DFT results

SiTe3 (space group P21/c, #14) / r2SCAN / clamped-ion permittivity ε∞ computed with the r2SCAN functional: 6.36
Co2FeSn3(001) (space group Pmma, #51) / r2SCAN / surface energy per unit area: 1.1 J/m2
Ag2Ga2TeSe3 (space group C2) / the study of doping limits (r²SCAN+rVV10, against HSE06's band edges) / n-type doping limit below the conduction band minimum: 0.45 eV / p-type Fermi-level pinning energy above the valence-band maximum: -0.03 eV
CsCrO3Cl (space group P21/c) / r2SCAN / formation enthalpy: -1.9 eV per atom
Se4SnSrZn (space group Ama2, #40) / r2SCAN / net magnetization: 0.0 μ_B/atom
InAlSb2 (space group P-4m2) / DD-RSH-CAM / calculated fundamental gap at the DD-RSH-CAM level: 1.28 eV
BaNbS3(10-10) (space group P63/mmc, #194) / r²SCAN+rVV10 / work function φ: 3.4 eV
K4Bi2O5 (space group P-1) / r²SCAN+rVV10 / theoretical density: 4.92 g/cm³ / decomposition energy ΔEd (compound minus competing phases): 3 meV/atom / cohesion energy: 3.63 eV per atom
honeycomb layered BiNa3Ni2O6 / r2SCAN / average volume per atom: 11 Å³ per atom
O48SeSr24W7 (space group P-1, #2) / r²SCANh / theoretical density: 6.24 g/cm³ / decomposition energy ΔEd (compound minus competing phases): 2 meV/atom
CuGd3O6 (space group P-1, #2) / r2SCAN / largest atomic magnetic moment: 6.85 Bohr magnetons / magnetization: 0.00 T / energy advantage of parallel spin alignment over the best alternative arrangement: -4 meV per magnetic atom
Nb (space group Im-3m), no spin / r²SCAN+D4 / theoretical density: 8.61 g/cm³ / density of states at the Fermi level: 1.409 per eV per atom; vs experiment: Nb (Im-3m): density = 8.57 g/cm³ (at STP)
NSb2Zr6(11-2) (space group C2/m, #12) / r2SCAN / work function φ: 4.1 eV
Ga8O24V7Zn (space group P-3m1, #164) / r²SCAN+U / average volume per atom: 10 Å³ per atom
Hf3Ni7Si4(112) (space group C2/m, #12) / r2SCAN (remark: on (112), next to Hf and Ni) / final-state energy for H2S dissociation onto adjacent sites (r2SCAN): -2.53 eV
OZr3(20-21) (space group P6322, #182) / r2SCAN / surface energy per unit area: 2.0 J/m2
CoGa2Mg(010) (space group Cmcm, #63), spin-unpolarized / r2SCAN / work function φ: 3.2 eV
Cd3Hg2S4Se (space group I-4m2, #119) / HSEsol / average volume per atom: 25 Å³ per atom
Al2GeZr (space group I4/mmm, #139) / r2SCAN / elongation of the equilibrium morphology: 1.05 / flatness of the Wulff construction: 1 / area-averaged γ of the equilibrium crystal shape (ECS): 1.15 J/m2 / E_f of a 5 nm nanoparticle: -0.311 eV per atom / Wulff shape sphericity Ψ: 0.92
Ag8Rh (space group I4/mmm, #139) / r2SCAN / average volume per atom: 17 Å³ per atom
Mn2FeAl3 (space group C2/m), no spin / r2SCAN / formation enthalpy: 0.0 eV per atom
Ta3Fe3AlSi5 (space group Immm), (015) surface / r2SCAN / surface energy per unit area: 2.4 J/m2
GeSi3Zr2 (space group C2221, #20) / r2SCAN / average volume per atom: 17 Å³ per atom
alpha-Cu3O8V2 (space group P-1, #2) / r²SCAN+U+rVV10 / elongation of the equilibrium morphology: 1.04 / flatness of the Wulff construction: 1.14 / percentage of total facet area from the dominant form in the equilibrium morphology: 20 % / area-averaged γ of the equilibrium crystal shape (ECS): 0.80 J/m2 / E_f of a 5 nm nanoparticle: -1.541 eV per atom / Wulff shape sphericity Ψ: 0.91